DFT results

Calculations on orthorhombic Cu5Ag(010) (Cmmm) (21.9 Å thin film) with HSE06 (remark: doubtful) yield a mean density of states in a window of roughly ±0.2 eV centred on EF of 0.192 states/eV per atom.